Calculated properties

crystal  symmetry  system  functional  remark  result
La3NiSi3  Imm2  -  r²SCAN  -  V/N 23.5 Å³/atom
cubic Co3Cr  Pm-3m  -  GGA-PBEsol  doubtful  a-axis lattice constant 3.448 Å; density 9.264 g/cc; avg. NN distance r_NN 2.438 Å; shortest interatomic distance 2.438 Å
scheelite-type ReRbO4(001) surface  -  16.2 Å film  HSE  -  calculated direct band gap 5.955 eV
ScMo5  Cmmm  (100) surface, 11.1 Å film  r²SCAN  -  vacuum work function 4.39 eV
tetragonal AuPd2La5  I4/mcm  neutral palladium antisite on the gold site, 32-atom cell  r2SCAN+SOC  -  near-Fermi-level density of states (DOS, window half-width ≈ 0.4 eV) 1.046 states/eV per atom
cubic RaBa3Te4  Pm-3m  -  HSEsol+SOC  -  longitudinal acoustic velocity (polycrystalline average) 3.191 km s⁻¹; polycrystalline shear wave velocity 1.805 km s⁻¹; elastic-constant Debye temperature T_D 170.4 K
AlB2-type ScB2  P6/mmm  (10-11) surface, 12.8 Å film  GGA-PBEsol  -  surface formation energy 2.59 J/m²
rhombohedral InSbTe2  R3m  -  PET-OMat-S (machine-learned potential)  -  bulk modulus 18 GPa